{"formula": "Rb2CrH5", "sg": "P4/mmm, No. 123", "case": "neutral hydrogen vacancy defect (2-fold site), 32-atom host supercell", "xc": "DFT-r2SCAN", "remark": "not the ground state", "net μ_spin per cell [Bohr magnetons]": 13, "highest spin moment of any atom [Bohr magnetons]": 2.576}
{"formula": "IrRh3Co4Al8", "sg": "P4/mmm, No. 123", "xc": "BEEF-vdW", "total magnetic moment per atom [μB/atom]": 0.05}
{"formula": "TaAu4", "sg": "C2/m, No. 12", "case": "substitutional cadmium impurity at the gold site (site 2 of 2), 1 out of 24", "xc": "r²SCAN+SOC", "DOS near EF (about ±0.4 eV) [states/eV per atom]": 0.593}
{"formula": "Ga2Ge2O7", "sg": "P21/c, No. 14", "case": "substitutional bismuth impurity at the germanium site, 1 out of 8", "xc": "GW (G0W0 from r²SCAN)", "remark": "doubtful", "computed maximum gap around the Fermi energy [eV]": 2.036}
{"formula": "Ti4AuZn", "sg": "P4/mmm, No. 123", "xc": "WC", "DOS near EF (about ±0.4 eV) [states/eV per atom]": 0.791}
{"formula": "MgMoN2", "sg": "P63/mmc", "case": "Au substituting for Mg, 1 in 8", "xc": "DFT-r2SCAN", "substitutional energy [eV]": 7.25}
{"formula": "Rb2CdSn", "sg": "Cmcm", "case": "neutral Cd vacancy, 32-atom cell, from the pure elements", "xc": "DFT-r2SCAN", "formation enthalpy [eV]": 1.55}
{"formula": "Mg3SiGe", "sg": "Pmc21, No. 26", "xc": "DFT-HSE06", "computed energy band gap [eV]": 0.00}
{"formula": "Ta2NbWS8", "sg": "P3m1, No. 156", "case": "substitutional antimony impurity at the tantalum site (site 2 of 2), 1 out of 6", "xc": "DFT-HSE06", "DOS near EF (about ±0.4 eV) [states/eV per atom]": 0.399}
{"formula": "Mg2SiO4", "sg": "Fd-3m, No. 227", "case": "substitutional rhodium impurity at the magnesium site, 1 out of 8", "xc": "DFT (LDA)", "remark": "doubtful: the moment doesn't fit the electron count, so bands are partly filled on this k-mesh", "net μ_spin per cell [Bohr magnetons]": 0.874, "highest spin moment of any atom [Bohr magnetons]": 0.633}
{"formula": "TiPd2", "sg": "I4/mmm, No. 139", "case": "substitutional tin impurity at the titanium site, 1 out of 9", "xc": "DFT-r2SCAN", "substitutional energy [eV]": 0.45}
{"formula": "Mg3La4Sc", "sg": "P4/mmm, No. 123", "case": "(110) face, 11.0 Å thick film", "xc": "DFT-HSE06", "computed energy band gap [eV]": 0.00}
{"formula": "Ti6PdSb", "sg": "Pm-3", "xc": "LAK", "remark": "doubtful: it includes the strain energy of another functional's geometry", "ΔHf [eV atom⁻¹]": -0.28}
{"formula": "CaPdZnGa", "sg": "R3m, No. 160", "case": "(11-20) face, 6.5 Å thick film", "xc": "DFT-r2SCAN", "work function [eV]": 3.27}
{"formula": "WCoPt2", "sg": "Cmcm, No. 63", "xc": "optPBE-vdW", "ΔHf [eV atom⁻¹]": -0.17}
{"formula": "RbNiBr3", "sg": "P63/mmc, No. 194", "case": "(11-20) face, 10.9 Å thick film", "xc": "r²SCAN+rVV10", "remark": "not the ground state", "total magnetic moment per atom [μB/atom]": 0.40}
{"formula": "Mg5VRh6", "sg": "Cmmm", "xc": "DFT-PBEsol", "DOS near EF (about ±0.4 eV) [states/eV per atom]": 0.492}
{"formula": "VMo4Si10", "sg": "I4/mmm, No. 139", "case": "substitutional antimony impurity at the silicon site (site 5 of 5), doped with 10% antimony", "xc": "rev-vdW-DF2", "DOS near EF (about ±0.4 eV) [states/eV per atom]": 0.203}
{"formula": "KTlO2", "sg": "R-3m, No. 166", "case": "(11-20) face, 3.4 Å thick film", "xc": "DFT-PBEsol", "computed min. direct gap [eV]": 1.843}
{"formula": "SiO2", "sg": "Ama2, No. 40", "xc": "DD-r²SCANH", "computed maximum gap around the Fermi energy [eV]": 10.62, "computed gap between the highest occupied and lowest unoccupied levels [eV]": 10.62, "experiment": "SiO2 (phase not stated): band gap 9.0 eV (indirect)"}
{"formula": "Fe5Co3Pt8", "sg": "Pm", "case": "neutral Pt vacancy (site 6 of 8), 32-atom cell", "xc": "DFT-HSE06", "DOS near EF (about ±0.4 eV) [states/eV per atom]": 0.318, "spin polarization ratio near the Fermi energy [%]": -30.29, "net μ_spin per cell [Bohr magnetons]": 52.03, "highest spin moment of any atom [Bohr magnetons]": 3.563}
{"formula": "PdNi4", "sg": "I4/m, No. 87", "xc": "DFT-PBEsol", "transverse elastic wave velocity in the polycrystal [km/s]": 3.009, "elastic Debye temperature θD [K]": 446.9}
{"formula": "Ta2Co3Au2", "sg": "R-3m, No. 166", "case": "neutral gold vacancy defect, 28-atom host supercell", "xc": "DFT-r2SCAN", "remark": "doubtful", "mean outward NN displacement Δr around the defect [Å]": -0.068, "maximum host-atom displacement [Å]": 0.155}
{"formula": "V3Al", "sg": "Fm-3m", "case": "(110) surface, 8.5 Å film", "xc": "vdW-DF-C09", "remark": "doubtful: it includes the strain energy of another functional's geometry", "surface energy [J/m²]": 2.70}
{"formula": "BaNiGa2", "sg": "Cmcm, No. 63", "case": "(001) face, 10.6 Å thick film", "xc": "r²SCAN+rVV10", "work function [eV]": 3.27}
{"formula": "TaRuCoPt", "sg": "Pmmm, No. 47", "xc": "DFT-PBEsol", "lattice parameter along the a axis [Å]": 3.724, "b-axis length [Å]": 3.765, "cell length c [Å]": 3.920}
{"formula": "Ba2MgAg3Zn4", "sg": "P-4m2, No. 115", "case": "neutral silver antisite on the zinc site (site 2 of 3), 30-atom host supercell", "xc": "HSEsol", "DOS near EF (about ±0.4 eV) [states/eV per atom]": 0.467}
{"formula": "Mg2Sc6N", "sg": "Fm-3m, No. 225", "case": "neutral scandium interstitial, 36-atom host supercell", "xc": "DFT-r2SCAN", "DOS near EF (about ±0.4 eV) [states/eV per atom]": 1.006}
{"formula": "Pb8Se3Te4S", "sg": "Pm, No. 6", "xc": "DFT-r2SCAN", "computed energy band gap [eV]": 0.76}
{"formula": "Sc4Co2Au", "sg": "R-3m", "case": "(0001) surface, 21.3 Å film", "xc": "DFT-HSE06", "work function [eV]": 2.80}
{"formula": "Ti3Co2Zn", "sg": "P4/mmm", "xc": "PET-OMat-S (machine-learned potential)", "volume per atom [A^3/atom]": 14.0}
{"formula": "InAl3Sb3As", "sg": "P1, No. 1", "xc": "DFT-PBEsol", "volume per atom [A^3/atom]": 28.7}